Simulation summary

According to r2SCAN+rVV10, Ba2AgBi [No. 38] has a G of 15 GPa and an elastic modulus of 38 GPa. According to r2SCAN+rVV10, InTe2 [P-3m1] has a G of 15 GPa and an elastic modulus of 40 GPa. At the r2SCAN meta-GGA level, HfGeCl6 [No. 146] shows a G of 5 GPa and an elastic modulus of 12 GPa. At the r2SCAN meta-GGA level, FeNi2Cu [No. 123] shows a G of 80 GPa and an elastic modulus of 211 GPa. At the r2SCAN+rVV10 level, KNbS2 [No. 187] shows a G of 50 GPa and an elastic modulus of 124 GPa. At the r2SCAN+rVV10 level, CsInSb3As [No. 1] shows a G of 11 GPa and an elastic modulus of 27 GPa. At the r2SCAN meta-GGA level, TiWSi4 [No. 22] shows a G of 135 GPa and an elastic modulus of 323 GPa. At the GGA-PBEsol level, Fe3Be2Si3 [No. 123] shows a G of 162 GPa and an elastic modulus of 392 GPa. At the r2SCAN+U level, MoReO6 [No. 225] shows a G of 131 GPa and an elastic modulus of 334 GPa. At the GGA-PBEsol level, CsSr2LaNi8P8 [No. 129] shows a G of 38 GPa and an elastic modulus of 97 GPa. At the r2SCAN+rVV10 level, trifluorosulfonium tetrafluoroborate [No. 186] shows a G of 4 GPa and an elastic modulus of 10 GPa. According to r2SCAN+rVV10, La2RuCN2 [Immm] has a G of 81 GPa and an elastic modulus of 208 GPa.